With r2SCAN, we obtain for a Ga atom (bonded to 4 O at 1.81 to 1.87 Å) in amorphous InGaZnO4 of low density (5.53 g/cm³) (defect-free, quenched sample 3) (remark: such values missed their lab check; a learned potential made the glass) a quadrupole coupling C_Q of ⁷¹Ga of 17.4 MHz and a field-gradient asymmetry η of 0.69.